{"formula": "the reaction CH3* → CH2* + H* on Ru(10-11)", "xc": "harmonic transition-state theory on RPBE//rev-vdW-DF2", "log10 of the forward rate constant in s⁻¹ at 200 °C": 9.0, "log10 of the forward rate constant in s⁻¹ at 300 °C": 9.7, "log10 of the forward rate constant in s⁻¹ at 400 °C": 10.2, "base-10 logarithm of the per-site reverse rate constant in s⁻¹ at 300 °C and unit coverages": 6.9}
{"formula": "CHCO(ads) → CHC(ads) + O(ads) on the Mo(321) surface", "xc": "harmonic transition-state theory on r2SCAN+rVV10//rev-vdW-DF2", "remark": "the same calculation in rev-vdW-DF2 missed its lab check on barriers", "log10 of the forward rate constant in s⁻¹ at 200 °C": 9.9, "log10 of the forward rate constant in s⁻¹ at 300 °C": 10.5, "log10 of the forward rate constant in s⁻¹ at 400 °C": 10.9, "base-10 logarithm of the per-site reverse rate constant in s⁻¹ at 300 °C and unit coverages": -6.0}